orthorhombic YF$_{3}$(101)/α-CaF$_{2}$(111) interface | r2SCAN+rVV10 | work of separation (WoS) 0.816 J/m² | minimum interfacial distance 2.21 angstrom | potential step due to the interface dipole 0.553 eV